Computed values

[r2SCAN meta-GGA] amorphous Ga-Zn oxide (Ga:Zn = 2:1), Ga atom (neighbours O at 1.86, 1.89 and 1.93 Å; nearest metal Zn at 2.80 Å; 1.69 Å from the defect) with the most spin in its sphere at an O vacancy (charge +1; the missing O was bonded to 3 Ga; nearest metals Ga at 1.7 Å, Ga at 2.4 Å, Zn at 3.3 Å, Zn at 3.4 Å and Ga at 3.5 Å) (remark: a learned potential made the glass; this form is never the stable one in HSE06): net s spin on the atom (in its PAW sphere) = 0.163 electrons, net p spin on the atom (in its PAW sphere) = 0.118 electrons, net d spin on the atom (in its PAW sphere) = 0.003 electrons
[CCSD(T) with measured sublimation enthalpies and rev-vdW-DF2's formation energy of the solid] reaction Ru(acac)2(CO)2(g) + 4 [AlH(CH3)2]2(g) → RuAl6(s) + 2 Al(acac)(CH3)2(g) + 2 CO(g) + 4 H2(g) + 12 CH3(g), acac: acetylacetonate: reaction enthalpy at 298 K = 17.34 eV
[harmonic transition-state theory on r2SCAN+rVV10//rev-vdW-DF2] reaction Mo(C6H6)2* + O* → Mo(C6H6)* + cyclo[CH(O)CHCHCHCHCH]* on Mo(110) (remark: the same calculation in rev-vdW-DF2 missed its lab check on barriers; the path may rise further; only an estimate, as no saddle converged): log10 of the forward rate constant in s⁻¹ (200 °C, per site at unit coverages) = -0.8, log10 of the forward rate constant in s⁻¹ (300 °C, per site at unit coverages) = 1.4, log10 of the forward rate constant in s⁻¹ (400 °C, per site at unit coverages) = 2.9, log10 of the backward rate constant in s⁻¹ (300 °C, per site at unit coverages) = -12.3
[transition-state theory on r2SCAN+rVV10] amorphous Si3N4 with 4.3×10¹⁴ cm⁻² NH2 and 4.3×10¹⁴ cm⁻² NH, reaction Mo(CO)6 → Mo(CO)5* + CO at a full inhibitor layer of butyltrihydroxysilane (bound by Si(nBu)(OH)3 + NH2* → SiC4H11O3* + NH3; 3.4 per nm²), lateral cell area 1.16 nm², under 10 Pa of gas (remark: not checked against measurements; from a constrained structure, not a true saddle; its edge-sharing tetrahedra may be unusually reactive; one patch of a glass that a learned potential made; the slab has a lower form; with estimated vibrations): log10 of the prefactor of the reaction from the adsorbed state in s⁻¹ (250 °C) = 12.2, log10 of the rate constant of the reaction from the adsorbed state in s⁻¹ (250 °C) = -27.2
[ωB97M-V//r2SCAN+rVV10] amorphous SiO2 with 4.1 OH per nm², reaction O-[C3H9Si]* + HfCp(OMe)3 → O-Hf(C5H5)(OMe)2* + [C3H9Si]OMe (HfCp(OMe)3 = (cyclopentadienyl)trimethoxohafnium) at a full inhibitor layer of (dimethylamino)trimethylsilane (bound by SiMe3(NMe2) + H* → SiC3H9* + C2H7N; 2.8 per nm²), less one molecule per cell,, 1.45 nm² cell (remark: not checked against measurements; an unconfirmed saddle; one patch of a glass that a learned potential made; the slab has a lower form): transition-state energy (relative to the separated reactants) = 0.73 eV, activation barrier (from the adsorbed state) = 1.57 eV
[ωB97M-V/C-PCM//B3LYP-D4] the aqueous cleavage of the Hf-O bond of Hf(OH)3-OSi(OH)3 (a cluster model of a silicate of Hf) by F⁻, 3 further explicit waters, etchant at 1 mol/L, a path on which the metal first binds the new group (remark: this method missed its lab check; the metal has fewer neighbors than in many solids, so may react far more easily than its film; the metal may hold too few waters; ωB97M-V's barriers on metals are below measured ones; forms with a further bridge, which can be much lower, were left out): Gibbs energy barrier at 25 °C (largest rise from the reactants or any minimum reached first) = 61.4 kJ/mol, log10 of the Eyring rate per bond in s⁻¹ (25 °C, 1 mol/L of etchant) = 2.0
[a collision-limit estimate on CCSD(T)//PBE0-D3(BJ)] gas-phase reaction [BH2(SMe)]2 → 2 BH2(SMe) (remark: not checked against measurements; at the collision or kT/h limit): log10 of an upper bound on the high-pressure rate constant in s⁻¹ (400 °C) = 13.1
[HSE06//r2SCAN+rVV10] restructured amorphous InGaZnO4 bearing OH groups, of which 1.7 per nm² have been replaced with chlorine, periodic surface cell, 1.16 nm² in area (remark: one patch of a glass that a learned potential made): shift of the vacuum level from the unmodified surface (against the potential deep in the slab) = 0.65 eV
[rev-vdW-DF2//r2SCAN+rVV10] bare (101)-oriented anatase TiO2 surface, etch step *TiBr + HBr(g) → *TiBr-Br + H (on 1 O) (HBr splitting its H-Br bond; once the site has reacted with 1 HBr), simulation box with 1.16 nm² in-plane area (remark: not checked against measurements): adsorption energy before reaction (negative if bound) = -0.65 eV
[PBEsol on r2SCAN geometries] TiAl3 in I4/mmm, Li on Ti's site (remark: not checked against measurements): solution energy (against bulk Li and bulk Ti) = 1.55 eV
[ωB97M(2)//PBE0-D3(BJ)] gas-phase reaction BCl2(NHtBu) → BCl2(NH2) + Me2C=CH2 (remark: not checked against measurements): activation enthalpy at 298 K (one step) = 303.3 kJ/mol
[optB86b-vdW] a bilayer of GaSe-type In2SSe (Se-In-In-S from the bottom) on InSe in AbbA CaaC stacking, sites lettered from the bottom, anions in capitals, strained to a common lattice (remark: not checked against measurements): electrostatic potential step (vacuum above minus below) = -217.6 mV, interlayer shear mode of rigid layers = 13.2 cm-1, interlayer breathing mode of rigid layers = 24.0 cm-1
[rev-vdW-DF2] adsorbate-free Ta(110) surface, ordered monolayer of the carboxylic acid C5H10O2 (R-COOH → RCOO* + ½ H2, R = butyl), 5.21 × 10¹⁴ molecules/cm², 2 per cell (remark: this kind of calculation missed its lab check; such tilts were far too large; a carboxylate has bent over, and binds through its carbon too): mean tilt of the tails from the surface normal = 30.5 degrees
[r2SCAN+rVV10] ZnO (wurtzite), Mg content 66.7% of cation sites, ε = +2% (biaxial), (0001) film, Mg32Zn16O48 SQS supercell, collective wurtzite-to-wurtzite inversion via the layered-hexagonal geometry (remark: not checked against measurements): switching barrier = 29.7 meV per formula unit, energy of the reversed state relative to the start, with the dopants left in place = -0.2 meV per formula unit
[PBE0-D3(BJ)//ωB97X-D3(BJ)] gas-phase electron-impact dissociative ionization e + N2F2 → NF⁺ + NF + 2e, parent molecule: difluorodiazene: thermochemical threshold energy at 0 K = 16.12 eV
[DFT (PBEsol)] W in Im-3m, jump of one solute V atom into a neighboring W vacancy, 2.74 Å jump with fractional vector 0.5, 0.5, 0.5 (remark: not checked against measurements): energy barrier = 1.49 eV